Computed values

r2SCAN predicts that a Zn atom (with a share of the trapped electrons; neighbours O at 1.95, 1.99 and 2.04 Å; nearest metal Zn at 2.47 Å; 1.82 Å from the defect) at an O vacancy (charge 0; the missing O was bonded to 1 Ga and 3 Zn; nearest metals Ga at 1.6 Å, Zn at 1.8 Å, Zn at 1.8 Å, Zn at 3.1 Å and Ga at 3.4 Å) in amorphous InGaZnO<sub>4</sub> quenched at 3 K/ps (remark: not checked against measurements; a learned potential made the glass; with the core hole its sign may differ) has an initial-state zinc 1s core-electron binding energy minus its mean value in the film without defects of 0.85 eV and an initial-state chemical shift of the Zn 1s XPS binding energy from the same atom's defect-free value of 0.67 eV.